crystal & case & functional & remark & ⁶⁷Zn quadrupole coupling C_Q (eQV_zz/h) [MHz] & quadrupolar asymmetry \\
\hline
amorphous InGaZnO4 & Zn atom (bonded to 6 O; 3.73 Å from the defect) at interstitial H (charge -1; as a hydroxyl; nearest metals Zn at 2.3 Å, Ga at 2.3 Å, In at 2.6 Å, Ga at 2.7 Å and Ga at 3.2 Å) & r²SCAN & such values missed their lab check; a learned potential made the glass; it may ionize in a larger cell; metals trap two of the electrons, and in HSE06 such forms are almost never as stable as charge +1; includes a lasting rearrangement of the glass & -20.3 & 0.26 \\
a-In–Ga–Zn–O with cation ratio In:Ga:Zn = 1:3:6 & Zn atom (bonded to 4 O; 3.05 Å from the defect) at an O vacancy holding one H (charge -1; as H on metal; the missing O was bonded to 1 Ga and 3 Zn; nearest metals Ga at 1.7 Å, Zn at 2.0 Å, Zn at 2.7 Å, Zn at 3.1 Å and Zn at 3.2 Å) & r²SCAN & such values missed their lab check; a learned potential made the glass; it may ionize in a larger cell; metals trap two of the electrons, and in HSE06 such forms are almost never as stable as charge +1 & 24.6 & 0.67 \\